Computed values

We ran HSE06 on monoclinic HgBa2O2Cl2 in C2/m, #12 and found that its calculated minimum direct band gap is 5.539 eV.

When tetragonal AgLiB2Se4 in I-4, #82 (fixed LiAgB2S4 cell) is calculated with optB86b-vdW, the calculated minimum direct band gap is 2.105 eV.

When 3C-SiC is calculated with HSE06, the calculated minimum direct band gap is 5.754 eV. Experimentally, SiC (F-43m) has a smallest direct gap of 6.0 eV (3C, 298 K).

We ran PBEsol+SOC on rhombohedral ZrTaCN in R3m, #160 and found that its density of states N(E) averaged over approximately E_F ± 0.2 eV is 0.305 states/eV per atom and its ⟨v_F⟩ is 7.279 10⁵ m/s.